Task: estimate the r²SCAN ΔSCF result for an O atom (neighbours Ga at 1.83 Å (which has 4 O), Ga at 1.87 Å (3 O), Zn at 1.90 Å (4 O); 3.48 Å from the defect) at an O vacancy (charge 0; the missing O was bonded to 3 In and 1 Ga; nearest metals In at 1.5 Å, Ga at 1.8 Å, In at 2.6 Å, In at 2.7 Å and Ga at 3.2 Å) in a-InGaZnO₄ at a low density of 5.53 g/cm³ (remark: not checked against measurements; a learned potential made the glass; includes a lasting rearrangement of the glass).
Answer: XPS chemical shift ΔE_b of the O 1s level relative to its mean in the defect-free film 0.02 eV

Q: What does r²SCAN ΔSCF on r²SCAN+rVV10 geometries give for an O atom (in C2H6GaO3; bonded to O and C) of the adsorbed product of the step O-GaMe2* + O3 → O-GaMe(CH2-OOOH)* (earlier: GaMe3 binds at O-H and loses Me as CH4) on α-cristobalite SiO₂(101) with 4.9 Q³ silanols/nm² (0.61 nm⁻² coverage) (remark: not checked against measurements; the product may have lower forms)?
A: The O 1s XPS chemical shift referenced to the O-bonded O atom of gas-phase O₃ is -2.59 eV, the initial-state (IS) contribution to the O 1s core-electron binding energy (CEBE) shift from O bound to another O atom in gaseous O₃ is -1.04 eV and the final-state term of the O 1s CLS (ref. O bound to O in gas-phase O₃) is -1.55 eV.

Q: What does PBEsol ΔSCF on r²SCAN+rVV10 geometries give for an O atom (in CH3O3S; bonded to S, and to Al of the surface) of reacted MeSO3H (split into CH3O3S (on Al) and H (on O)) on amorphous Al2O3 with 7.2 OH per nm² (coverage 0.90 per nm²) (remark: not checked against measurements; one small patch, and a learned potential made the glass; the surface is metastable, as it has a lower form; other products may be lower)?
A: The chemical shift ΔE_b of the O 1s photoelectron line against S-bonded O in methanesulphonic acid vapour is -0.82 eV.

Task: estimate the HSE06 ΔSCF result for an O atom (bonded to 3 Ge at 1.85 to 1.95 Å; 1.9 Å from the defect's centre; 1.0 Å into the Ge from the interface) at a Ge dangling bond (backed by two O and one Ge) (charge +1; 0.2 Å into the amorphous GeO2 from the interface) in a stack of GeO2 on Ge(001) (model 2) (remark: atoms' shifts narrowly missed their lab check; one small model of the interface; includes this model's interface dipole).
Answer: O 1s core-electron binding energy shift (ΔCEBE), zeroed at the interior average of the amorphous GeO₂ film without the defect 0.33 eV

Task: estimate the r²SCAN ΔSCF on HSE06 geometries result for an O atom (bonded to 2 Hf at 2.02 to 2.11 Å and 1 Zr at 2.12 Å; 0.6 Å into the amorphous Hf0.5Zr0.5O2 from the SiO2/Hf0.5Zr0.5O2 interface nearest the channel's upper face) in a stack of Hf0.5Zr0.5O2/SiO2 on Si(001) (remark: atoms' shifts narrowly missed their lab check; one small model of the interface; a final state kept from drawing electrons into an empty level; includes this model's interface dipole).
Answer: ΔBE(O 1s) vs. the interior mean of the a-SiO₂ on the channel's top surface -0.98 eV

Q: What does r²SCAN ΔSCF on HSE06 geometries give for an O atom (bonded to 3 Al at 1.77 to 1.85 Å; 2.4 Å from the defect's centre; 3.7 Å into the amorphous Al2O3 from the interface) at an O vacancy (charge 0; 3.1 Å into the amorphous Al2O3 from the interface) in a stack of amorphous Al₂O₃ capped with amorphous ZrO₂ (remark: atoms' shifts narrowly missed their lab check; one small model of the interface; includes a wider rearrangement of the stack)?
A: The ΔE_B(O 1s) relative to the same atom in the defect-free system is 0.02 eV.

Task: estimate the r²SCAN ΔSCF on r²SCAN+rVV10 geometries result for an O atom (bonded to H and C; donating an H bond to O) of intact adsorbed CF3COOH on Mo(110)-(2×1)-O (θ = 1/2, 3-fold hollow sites) (0.89 nm⁻² coverage) (remark: not checked against measurements; at best metastable, as a reacted form is lower).
Answer: O 1s core-electron binding energy shift (ΔCEBE) from the O with bonded neighbours H and C in CF₃COOH vapour, once the pre-adsorption work function is added to the surface value -3.11 eV, initial-state part of the O 1s shift (relative to O bonded to H and C in gaseous CF3COOH, after adding the adsorbate-free surface's work function) 0.44 eV and final-state (screening) part of the O 1s shift (relative to O bonded to H and C in gaseous CF3COOH, after adding the adsorbate-free surface's work function) -3.55 eV

Q: What does LAK ΔSCF on r²SCAN geometries give for an O atom (neighbours In at 2.09 Å (which has 5 O), In at 2.15 Å (7 O), Zn at 2.17 Å (5 O), In at 2.18 Å (5 O)) in amorphous In-Ga-Zn-O (In:Ga:Zn = 3:1:2) (melt-quench model no. 7, without defects) (remark: not checked against measurements; a learned potential made the glass)?
A: The XPS chemical shift ΔE_b of the O 1s level relative to its mean in the defect-free film is 0.00 eV.

Task: estimate the r²SCAN ΔSCF result for an O atom (neighbours In at 2.12 Å (which has 5 O), In at 2.15 Å (5 O), In at 2.27 Å (6 O), In at 2.40 Å (5 O); 2.55 Å from the defect) at interstitial H (charge -1; as H on metal; nearest metals In at 1.9 Å, In at 2.0 Å, In at 2.8 Å, In at 3.1 Å and In at 3.4 Å) in amorphous In-Ga-Zn oxide (In:Ga:Zn = 2:2:1) (remark: not checked against measurements; a learned potential made the glass; usually not the lowest form at this charge; without the cell's charged background, about 0.2 eV higher per unit of positive charge).
Answer: XPS chemical shift ΔE_b of the O 1s level relative to its mean in the defect-free film -0.88 eV